Computed values

wurtzite AlN(0001) capacitor with short-circuited Pt(111) electrodes, 8 cation planes thick, fcc Pt strained to fit the film, single domain, with 1/3 F added for each outermost cation at its top interface | PBEsol with a finer k-mesh on r2SCAN+rVV10 geometries (remark: not checked against measurements; an electrode reconstructed; an interface reacted) | excess energy of the P↑ state over the P↓ state: -0.27 J/m^2
wurtzite Al₀.₆₇Sc₀.₃₃N(0001) capacitor with short-circuited Pt(111) electrodes, 8 cation planes thick, ordered alloy with zigzag chains of the rarer cation, fcc Pt strained to fit the film, single domain, with In in place of all the outermost cations at its top interface | PBEsol with a finer k-mesh on r2SCAN+rVV10 geometries (remark: not checked against measurements; an interface reacted) | excess energy of the P↑ state over the P↓ state: -1.50 J/m^2